{"formula": "orthorhombic ordered Cs0.6Na0.4Cl", "sg": "Immm, #71", "xc": "a photodiode's simulation (drift-diffusion, with HSE06's gap and AMSET on r2SCAN's bands)", "quantum efficiency at 213 nm [%]": 0.00}